First-principles data

With r2SCAN on r2SCAN+rVV10 geometries, we obtain for 2H-stacked WSe$_{2}$ (P63/mmc) in which chlorine substitutes for 2.08% of the selenium atoms (impurity density 6.7×10²⁰ cm⁻³) (layered crystal in bulk form, ordered neutral dopants, lattice vectors from the r2SCAN+rVV10-relaxed undoped crystal) (remark: not checked against measurements) a change in Fermi level penetration into the conduction band caused by the spin–orbit interaction (undoped host, rigid-band model, matched electron concentration) of -0.005 eV. With r2SCAN+rVV10, we obtain for one N2 molecule in vitreous GeS$_{2}$ (remark: not checked against measurements; a learned potential made the glass; in some cells the top is approximate, as no saddle converged, or one of the path's saddles is unconfirmed, so the barrier may be too low, or the energy may include a settling of the glass) an energy barrier for permeation from the gas phase to the highest saddle point on the most favourable path through the glass, median across 5 simulation cells of 0.49 eV, a median ZPE-corrected permeation barrier over 5 cells, from the free gas to the highest point of the easiest path through the amorphous network of 0.52 eV, a median migration energy E$_{m}$ of 5 model cells (deepest site to the peak of the lowest-barrier path across the glass) of 0.71 eV and a median ZPE-corrected diffusion barrier over 5 cells, from the most stable site to the highest point of the easiest path through the amorphous network of 0.72 eV. With rev-vdW-DF2//r2SCAN+rVV10, we obtain for the etch step (*N)2(*NH)SiF + HF(g) → (*N)2SiF2···*NH2 (HF adding across the Si-N back bond (to *NH); biaxially strained by -2%) on β-Si3N4(0001) with 6.0 NH2 and 6.0 NH per nm² (1.44 nm² cell) (remark: not checked against measurements) a ΔE$_{ads}$ prior to reaction (< 0 when bound) of -0.75 eV. Calculations on a Ga atom (bonded to 4 O; 3.98 Å from the defect) at interstitial H (charge -1; as H on metal; nearest metals Zn at 1.6 Å, In at 1.9 Å, In at 3.0 Å, In at 3.4 Å and In at 3.5 Å) in non-crystalline In–Ga–Zn oxide with [In]:[Ga]:[Zn] = 3:1:1 with HSE06 on r2SCAN geometries (remark: such values missed their lab check; a learned potential made the glass; usually not the lowest form at this charge) yield a ⁷¹Ga QCC (C_Q) of 10.5 MHz. With ωB97M-V/C-PCM//B3LYP-D4, we obtain for the aqueous cleavage of the Si-Cl bond of Si(SiH3)3-Cl (a cluster model of silicon after a halogen's etch) by H3PO4 (3 further explicit waters, etchant at 1 mol/L, associative path) (remark: this method missed its lab check; the change with temperature is unreliable; rough, as its top isn't a saddle) a decadic logarithm of the Eyring–Polanyi rate per bond in s⁻¹ at 80 °C with etchant at 1 mol dm⁻³ of 3.4 and a decadic logarithm of the Eyring–Polanyi rate per bond in s⁻¹ at 160 °C with etchant at 1 mol dm⁻³ of 3.1. With RPBE on r2SCAN+rVV10 geometries, we obtain for a short-circuited TaN(111)/Hf$_{0.5}$Zr$_{0.5}$O$_{2}$(001)/TaN(111) capacitor with a polar Pca2_1 film and Ta-terminated electrodes (single-domain ordered alloy with 8 cation layers, abrupt contacts to rock-salt TaN strained to the film's lattice, zero of polarization at cubic fluorite, polarized away from the top contact, where 1/2 F is added per outermost cation) (remark: not checked against measurements; an electrode reconstructed; an electrode reconstructed in the reference capacitor) an electron barrier shift ΔΦ$_{e}$ at the upper interface (nonstoichiometric minus stoichiometric) of 0.30 eV. Calculations on a Co substitutional on Al in rhombohedral perovskite LaAlO$_{3}$ (global-minimum configuration found for each charge state) with DD-r2SCAN (remark: rough, as the host's stress is far from linear; the supercell may bias an open shell's anisotropy; not checked against measurements) yield a sensitivity of the defect formation energy to biaxial tensile strain in the (001) plane, charge state -1, electron chemical potential at the VBM of -208 meV/% and a formation energy strain slope, uniaxial tension ∥ [100], q = -1, E$_{F}$ − E$_{VBM}$ = 0 of -49 meV/%. Calculations on the aqueous cleavage of the Si-O bond of Si(OSiH3)(OH)2-OSiH3 (a cluster model of SiO2) by H3PO4 (4 further explicit waters, etchant at 1 mol/L, associative path) with ωB97M-V/SMD//B3LYP-D4 (remark: this method missed its lab check) yield an electronic energy of the reactant complex relative to the isolated reactants of -53.1 kJ mol⁻¹, a relative electronic energy of TS1 (Si–O bond forming, separated reactants = 0) of -19.2 kJ mol⁻¹, a relative electronic energy of the first intermediate (adduct, separated reactants = 0) of -22.5 kJ mol⁻¹, a ΔE(TS2, H transfer) relative to separated reactants of -8.1 kJ mol⁻¹, a relative electronic energy of the second intermediate (adduct, separated reactants set to zero) of -9.8 kJ mol⁻¹ and an electronic energy of the silicon–oxygen bond cleavage transition state (TS3) referenced to the infinitely separated reactants of -7.1 kJ mol⁻¹.